Computed values

With SevenNet-l3i5 (machine-learned potential), we obtain for Sn2IrRhBa (#129) a volume per atom of 23.9 Å3/atom.
Calculations on NbMoWReSe8 (Pmm2) with OFR2 (remark: doubtful: it includes the strain energy of another functional's geometry) yield a heat of formation of -0.62 eV per atom.
With r²SCAN, we obtain for Ga7N2P5 (#119) a m_h* (harmonic average over directions) of 0.228 m_e.
With HSE, we obtain for Dy3Ag3Si2Ge (P-62m) a computed energy band gap of 0.00 eV.